Computed values

compound & space group & case & method & result \\
\hline
tetragonal Mo$_5$Nb$_2$Ta & No. 139 & - & GGA-PBEsol & density of states within about 0.2 eV of the Fermi level 0.529 states/eV per atom; shear modulus (Hill average) 104.8 GPa; Young's modulus (Hill average) 275.4 GPa; elastic constant C11 378.0 GPa; elastic constant C12 211.8 GPa; elastic constant C13 151.6 GPa \\
Y2Zn2Al & P4/mbm & - & WC & density of states within about 0.2 eV of the Fermi level 0.889 states/eV per atom \\
Ag3Cu7 & Pmmm & - & HSE06 & density of states within about 0.2 eV of the Fermi level 0.252 states/eV per atom \\
cubic InY$_2$Zn & No. 225 & (110) surface, 5.1 Å slab & HSE06 & density of states within about 0.2 eV of the Fermi level 0.723 states/eV per atom \\
tetragonal AlZn$_3$ & No. 123 & - & r²SCAN & density of states within about 0.2 eV of the Fermi level 0.292 states/eV per atom \\
tetragonal C$_3$Hf$_4$N & No. 123 & - & HSE06 & density of states within about 0.2 eV of the Fermi level 0.138 states/eV per atom \\
orthorhombic Ru$_3$Sc$_2$Si$_3$Ti & No. 38 & (010) surface, 11.6 Å slab & r²SCAN+rVV10 & density of states within about 0.2 eV of the Fermi level 0.556 states/eV per atom \\
trigonal Co$_2$Ga$_2$Sn & No. 164 & (0001) surface, 14.6 Å slab & LDA & density of states within about 0.2 eV of the Fermi level 0.755 states/eV per atom \\